Simulation summary

the reaction Ru(acac)3* → Ru(acac)2* + acac* on Ru(0001) precovered with 1.3 acac per nm², 1.59 nm² cell, acac: acetylacetonate / harmonic transition-state theory on r2SCAN+rVV10//rev-vdW-DF2 (remark: the same calculation in rev-vdW-DF2 missed its lab check on clean surfaces' barriers; the barrier may be too high, as the path starts above the reactants' lowest state; any barrier to entering the layer is left out; DFT didn't follow the whole path; may be too fast, as any rise to the separated fragments isn't counted) / log10 of the reaction probability per collision from the gas (300 °C, if the layer doesn't block it) 0.0
the reaction Rh(acac)(CO)2* → Rh(CO)2* + acac* on Rh(111) precovered with 10.2 O per nm², 1.57 nm² cell, acac: acetylacetonate / harmonic transition-state theory on rev-vdW-DF2 (remark: this method missed its lab check on clean surfaces' barriers; a lower path may have been missed; any barrier to entering the layer is left out; may be too fast, as any rise to the separated fragments isn't counted) / log10 of the reaction probability per collision from the gas (300 °C, if the layer doesn't block it) -2.2
Mo(C6H6)2(a) → Mo(C6H6)(a) + C6H6(a) on hydrogen-precovered molybdenum (110) at 4.6 H nm⁻², supercell area of 1.75 nm² / harmonic transition-state theory on optB88-vdW//rev-vdW-DF2 (remark: the same calculation in rev-vdW-DF2 missed its lab check on clean surfaces' barriers; a lower path, on which other bonds change too, may exist; the path may rise further; any barrier to entering the layer is left out; only an estimate, as no saddle converged; may be too fast, as any rise to the separated fragments isn't counted) / log10 of the reaction probability per collision from the gas (300 °C, if the layer doesn't block it) 0.0
Cl loss from MoO2Cl2* to form MoO2Cl* and Cl* on the Si-terminated (112) facet of tetragonal-phase MoSi2 already carrying 16.9 Si adatoms per nm², supercell area of 1.24 nm² / harmonic transition-state theory on RPBE//rev-vdW-DF2 (remark: the layer has a lower arrangement that the search missed; the surface itself rearranges; counts from the reactant's rearranged layer; may be too fast, as any rise to the separated fragments isn't counted) / log10 of the reaction probability per collision from the gas (300 °C) -0.1
the reaction Ir(acac)3* → Ir(CH3C(O)CC(CH3)O)(acac)2* + H* on Ir(111) precovered with 3.7 NH per nm², 1.61 nm² cell, acac: acetylacetonate / harmonic transition-state theory on optB88-vdW//rev-vdW-DF2 (remark: the same calculation in rev-vdW-DF2 missed its lab check on clean surfaces' barriers; the layer rearranges into a higher form than its reference, and a lower one may exist; the search may have missed a lower arrangement of the layer; any barrier to entering the layer is left out; may be too fast, as any rise to the separated fragments isn't counted) / log10 of the reaction probability per collision from the gas (300 °C, if the layer doesn't block it) -3.4
dissociation of adsorbed Al(C2H5)3 into adsorbed Al(C2H5)2 and C2H5 on Al-terminated θ-CuAl2(001) with 4.1 preadsorbed C2H5 per nm², supercell area of 1.46 nm² / harmonic transition-state theory on optB88-vdW//rev-vdW-DF2 (remark: the same calculation in rev-vdW-DF2 missed its lab check on clean surfaces' barriers; the layer rearranges into a higher form than its reference, and a lower one may exist; getting through the layer probably has a higher barrier; may be too fast, as any rise to the separated fragments isn't counted) / log10 of the reaction probability per collision from the gas (300 °C, if the layer doesn't block it) -3.2
Cl transfer to the surface (SiCl2* → SiCl* + Cl*) on the Si-terminated C54-TiSi2(111) slab with a preadsorbed Si adlayer of 17.6 atoms nm⁻², supercell area of 1.36 nm² / harmonic transition-state theory on rev-vdW-DF2 (remark: this method missed its lab check on clean surfaces' barriers; the layer has a lower arrangement that the search missed; the surface itself rearranges; the layer rearranges into a lower form than its reference; the search may have missed a lower arrangement of the layer) / log10 of the reaction probability per collision from the gas (300 °C) 0.0
reaction Ni(acac)2* → Ni(CH3C(O)CC(CH3)O)(acac)* + H* on Al/Ni-terminated NiAl(110) precovered with 1.2 acac per nm², 1.64 nm² cell, acac: acetylacetonate / harmonic transition-state theory on r2SCAN+rVV10//rev-vdW-DF2 (remark: the same calculation in rev-vdW-DF2 missed its lab check on clean surfaces' barriers; any barrier to entering the layer is left out; may be too fast, as any rise to the separated fragments isn't counted) / log10 of the reaction probability per collision from the gas (300 °C, if the layer doesn't block it) -3.3
dissociation of SiClI3* into SiI3* and Cl* on the Si-terminated TiSi(210) surface (lattice parameters b < c < a) / harmonic transition-state theory on r2SCAN+rVV10//rev-vdW-DF2 (remark: the same calculation in rev-vdW-DF2 missed its lab check on barriers; an earlier saddle may be higher; it probably has a faster way to split; no saddle was found on the path) / log10 of the reaction probability per collision from the gas (300 °C) 0.0
reaction Co(CO)3(NO)* → Co(CO)3* + NO* on Co/Si-terminated CoSi(100) precovered with 6.8 Cl per nm², supercell area of 1.17 nm² / harmonic transition-state theory on optB88-vdW//rev-vdW-DF2 (remark: the same calculation in rev-vdW-DF2 missed its lab check on clean surfaces' barriers; the surface itself rearranges; the layer rearranges into a higher form than its reference, and a lower one may exist; may be too fast, as any rise to the separated fragments isn't counted) / log10 of the reaction probability per collision from the gas (300 °C, if the layer doesn't block it) -5.4